Calculated properties

When rock-salt InN (001) (film thickness 7.0 Å) is calculated with PW91 (remark: doubtful), the electronic DOS in a window of about ±0.2 eV centered on the Fermi energy is 0.124 states/eV per atom. When a free-standing 2D crystal of 1T-TaS₂ (thickness of 2 layers) is calculated with r²SCAN+rVV10, the electronic DOS in a window of about ±0.2 eV centered on the Fermi energy is 0.470 states/eV per atom. We ran LDA on Cd₂SSe (100) in #129 (film thickness 6.0 Å) and found that its electronic DOS in a window of about ±0.2 eV centered on the Fermi energy is 0.392 states/eV per atom. When a sheet of BaZrTe6 in Amm2 (2 layers) is calculated with LDA (remark: doubtful), the electronic DOS in a window of about ±0.2 eV centered on the Fermi energy is 0.394 states/eV per atom. We ran r²SCAN+SOC on Cu₂ThSi₂ (100) in #129 (film thickness 8.2 Å) and found that its electronic DOS in a window of about ±0.2 eV centered on the Fermi energy is 0.437 states/eV per atom. We ran PBE on Nb₂CTe (100) in #44 (film thickness 6.4 Å) and found that its electronic DOS in a window of about ±0.2 eV centered on the Fermi energy is 0.540 states/eV per atom. When PdPt₃Mo₂ (110) in #25 (film thickness 6.7 Å) is calculated with PBE, the electronic DOS in a window of about ±0.2 eV centered on the Fermi energy is 0.825 states/eV per atom. We ran PBE on InLiO in P4/mmm and found that its electronic DOS in a window of about ±0.2 eV centered on the Fermi energy is 0.139 states/eV per atom and its ⟨vF⟩ is 7.577 10⁵ m/s. We ran PBE on a (11-20) film of Sb (about 9 Å thick) (remark: doubtful) and found that its electronic DOS in a window of about ±0.2 eV centered on the Fermi energy is 0.197 states/eV per atom. When SnCuAg₂ in #31 is calculated with WC, the electronic DOS in a window of about ±0.2 eV centered on the Fermi energy is 0.270 states/eV per atom. We ran r2SCAN on the (100) surface of eta2-AlCu in C2/m (15.9 Å film) and found that its electronic DOS in a window of about ±0.2 eV centered on the Fermi energy is 0.225 states/eV per atom. We ran PBEsol on IrMn₃ (10-10) in #194 (film thickness 8.8 Å) (remark: doubtful) and found that its electronic DOS in a window of about ±0.2 eV centered on the Fermi energy is 0.984 states/eV per atom. We ran PBE on a (001)-cut slab of CuAsS (approximately 11 Å thick) and found that its electronic DOS in a window of about ±0.2 eV centered on the Fermi energy is 0.422 states/eV per atom. When the (010) surface of HfPtSi2 in Pmn21 (17.1 Å film) is calculated with r2SCAN, the electronic DOS in a window of about ±0.2 eV centered on the Fermi energy is 0.311 states/eV per atom. When AlMn₂Ta (110) in #225 (film thickness 4.2 Å) is calculated with LDA, the electronic DOS in a window of about ±0.2 eV centered on the Fermi energy is 0.887 states/eV per atom, the spin polarization P close to the Fermi level is -30.63 % and the highest spin moment of any atom is 1.661 μ_B. When Ti₂Hf₂C₃N (11-20) in #166 (film thickness 4.7 Å) is calculated with PBEsol, the electronic DOS in a window of about ±0.2 eV centered on the Fermi energy is 0.423 states/eV per atom.